Compound, Symmetry, Case, Functional, Remark, Result
LN-type zinc metatitanate, -, (0001) plane strained biaxially by -1.5%, LDA, -, E_strain 5.943 meV/atom; mean biaxial stress (tension positive) -6.143 GPa
4H-Ag, P63/mmc, -2% biaxial strain in the (0001) plane, LDA, doubtful, E_strain 8.998 meV/atom
Au2Ga2Te3Se, C2, -1.2% biaxial strain in the (001) plane, r2SCAN+D3(BJ), -, E_strain 1.862 meV/atom; mean biaxial stress (tension positive) -0.897 GPa
monoclinic calcium monoaluminate (CaAl2O4), P2_1/m, +1.2% strain applied along the [100] axis, r2SCAN-L, -, E_strain 1.576 meV/atom; stress along the uniaxial loading direction (positive for tension) 4.638 GPa
zircon-type lutetium(III) phosphate, I4_1/amd, -1.5% strain applied along the [001] axis, r2SCAN, -, E_strain 2.758 meV/atom; stress along the uniaxial loading direction (positive for tension) -5.209 GPa
cubic boron monoarsenide, F-43m, -2% strain applied along the [001] axis, WC, -, E_strain 4.426 meV/atom; stress along the uniaxial loading direction (positive for tension) -4.902 GPa
hexagonal lithium niobite (LiNbO2), P6_3/mmc, -3% strain applied along the [11-20] axis, MS0, -, E_strain 12.21 meV/atom; stress along the uniaxial loading direction (positive for tension) -13.46 GPa
K4ZnSb2, R-3m, +2% biaxial strain in the (10-10) plane, PBEsol, -, E_strain 3.137 meV/atom; mean biaxial stress (tension positive) 0.585 GPa
tetragonal ZnLa2Ca, P4/mmm, (100) plane strained biaxially by -1.6%, PET-OMat-S (machine-learned potential), -, E_strain 2.249 meV/atom; mean biaxial stress (tension positive) -0.666 GPa
delafossite CuInO2, R-3m, +2.4% shear strain between [0001] and [1-100], SevenNet-0 (machine-learned potential), -, E_strain 0.286 meV/atom; τ_shear 0.264 GPa
trigonal Sn2ZrS3Se3, P3m1, (0001) plane strained biaxially by -1%, r2SCAN+D3(BJ)-ATM, -, E_strain 2.366 meV/atom; mean biaxial stress (tension positive) -1.556 GPa
kesterite copper zinc tin selenide, I-4, (100) plane strained biaxially by -0.5%, r2SCAN, -, E_strain 0.267 meV/atom; mean biaxial stress (tension positive) -0.373 GPa